Mn$_2$C in Pnnm, ε_[010] = -0.8%, uniaxial by PBEsol+DMFT => highest long-lived on-site d-electron moment in the paramagnetic (PM) phase 0.954 μ_B, max. instantaneous d moment 2.174 μ_B, mass enhancement factor 2.172
YCoOsGe$_2$ in I$\bar{4}$m2 by AM05 => electronic DOS in a window of about ±0.2 eV centered on the Fermi energy 0.458 states/eV per atom
V$_2$Nb$_2$C$_3$ in C2/m by DFT (r2SCAN) => enthalpy of formation -0.6 eV/atom
FeNi9Cu2 in P4/mmm by LAK => electronic DOS in a window of about ±0.4 eV centered on the Fermi energy 0.799 states/eV per atom, spin polarization near E$_F$ -65.99 %, maximum local spin moment 3.187 μ_B
ordered Ba$_{1.5}$Ca$_{0.5}$RhO$_4$ in P$\bar{3}$m1 by DFT (r2SCAN) => atomic volume 16 Å³/atom
KAgC$_2$ in P4$_2$/mmc by DFT-PBEsol => theoretical density 2.963 g cm⁻³, mean nearest-neighbour distance 1.919 angstrom, a 5.200 angstrom, lattice constant c 7.088 angstrom, mean distance d$_{avg}$ of the 8 nearest atoms from the K site 3.208 angstrom
ordered Mg$_{0.25}$Hg$_{0.5}$Zn$_{0.25}$Se in Ama2 by DFT-PBEsol => theoretical density 6.319 g cm⁻³, mean nearest-neighbour distance 2.530 angstrom, a 8.399 angstrom, unit-cell edge length b 8.417 angstrom, lattice constant c 12.00 angstrom
C$_4$H$_8$N$_2$O$_2$Se in P$\bar{1}$, biaxial ε$_∥$ = +1%, (010) plane by HSE06+D3 (remark: doubtful) => electron band mass 3.12 m_0